First-principles data

| Formula | Symmetry | Theory | Remark | Formation enthalpy [eV/atom] |
|---|---|---|---|---|
| Mg$_8$La | I4/mmm, tetragonal | mBEEF | doubtful: it includes the strain energy of another functional's geometry | -0.03 |
| TiAu$_4$ | I4/m, tetragonal | HSE | doubtful: it includes the strain energy of another functional's geometry | -0.27 |
| InAl$_4$AsPSb$_3$ | Cm, monoclinic | MS2 | doubtful: it includes the strain energy of another functional's geometry | -0.32 |
| NbRh$_2$Al | P4/mmm, tetragonal | DFT-LDA | doubtful: it includes the strain energy of another functional's geometry | -0.79 |